Calculated properties

Within revPBE, AlTaNbMo3 (space group Cmm2) is found to have a density of states within about 0.2 eV of the Fermi level of 0.500 states/eV per atom.
AgCu5Sb2 (space group Amm2) (under biaxial strain of +1% in the (001) plane) was studied in GGA-PBE, where its density of states within about 0.2 eV of the Fermi level equals 0.256 states/eV per atom, its energy relative to the unstrained cell equals 0.793 meV/atom and its mean in-plane stress, positive in tension equals 0.785 GPa.
Sn2PbSi (space group R3m) (uniaxially strained by +1% along [0001]) was studied in GGA-PBEsol, where its density of states within about 0.2 eV of the Fermi level equals 0.129 states/eV per atom, its energy relative to the unstrained cell equals 0.702 meV/atom and its uniaxial stress, positive in tension equals 0.717 GPa.
Cs-I was studied in r²SCAN, where its density of states within about 0.2 eV of the Fermi level equals 1.169 states/eV per atom, its mean Fermi velocity equals 6.164 10⁵ m/s, its shear modulus (Hill average) equals 0.66 GPa, its Young's modulus (Hill average) equals 1.76 GPa, its elastic constant C11 equals 2.17 GPa and its elastic constant C12 equals 1.68 GPa. Experiment gives it a shear modulus of 0.65 GPa (bcc), a Young's modulus of 1.7 GPa (bcc, 300 K, annealed), a C11 of 2.47 GPa (bcc, single crystal, 78 K) and a C12 of 2.06 GPa (cubic, single crystal, 78 K).
Within LDA, AlBP2 (space group P-3m1) (at 8 GPa) is found to have a density of states within about 0.2 eV of the Fermi level of 0.279 states/eV per atom.
MoPt2-type VNi2 was studied in vdW-DF, where its density of states within about 0.2 eV of the Fermi level equals 0.845 states/eV per atom and its mean Fermi velocity equals 3.571 10⁵ m/s.
PtNi3GeSi3 (space group Pm) (+4.5% biaxial (010) strain at constant perpendicular cell length) was studied in WC, where its density of states within about 0.2 eV of the Fermi level equals 0.365 states/eV per atom.
Within GGA-PBEsol, Pt2Sb (space group P4/nmm) is found to have a density of states within about 0.2 eV of the Fermi level of 0.481 states/eV per atom.
Within GGA-PBEsol, PbGe2C (space group R3m) (+1.6% biaxial (11-20) strain at constant perpendicular cell length) is found to have a density of states within about 0.2 eV of the Fermi level of 0.134 states/eV per atom, an energy relative to the unstrained cell of 5.320 meV/atom and a mean in-plane stress, positive in tension of 2.568 GPa.
Within PBE+D3, LaGaAs (space group I-4m2) is found to have a density of states within about 0.2 eV of the Fermi level of 0.290 states/eV per atom.
Within GGA-PBE, CaInAs (space group P63/mmc) (remark: doubtful) is found to have a density of states within about 0.2 eV of the Fermi level of 0.491 states/eV per atom.
Within GGA-PBEsol, VMoO5 (space group I4mm) is found to have a density of states within about 0.2 eV of the Fermi level of 0.290 states/eV per atom.